Simulation summary

fluorinated β-Ga2O3(010), with 2.9 terminal F and 8.7 bridging F per nm², etch step HF(g) → F (on 1 Ga) + H (on 1 O) (HF splitting its H-F bond, starting over Ga and O), 1.37 nm² cell | r2SCAN+rVV10 (remark: not checked against measurements; a higher saddle may lie on the way; the surface is metastable, as it has a lower form) | intrinsic activation barrier (referenced to the adsorbed reactants): 1.04 eV | transition-state energy relative to the separated reactants: -0.35 eV | activation energy of the reverse reaction: 0.25 eV